Computed values

[SCAN] MnNbSi (P-62m): enthalpy of formation = -0.57 eV per atom
[r2SCAN meta-GGA] VNb4Si3 (I4/mcm) (remark: the magnetic order is undecided): magnetic moment = 0.00 Bohr magnetons per atom
[an independent-particle absorption spectrum (r2SCAN, shifted to HSE06's gap)] RuBi12O20 (R3), gap: HSE06, wavelength: 589, thickness: 500: calculated absorption onset relative to the band gap = 0.01 eV, n at 589 nm = 2.52, birefringence (λ = 589 nm) = 0.073
[r2SCAN meta-GGA] Co6Sc8KTe2 (P4/mmm) (remark: the magnetic order is undecided): largest atomic magnetic moment = 1.32 μB, saturation magnetization = 0.06 T, spin polarization ratio at the Fermi energy (absolute value) = 35 %, energy change from FM to the most stable non-FM ordering = 4 meV per magnetic atom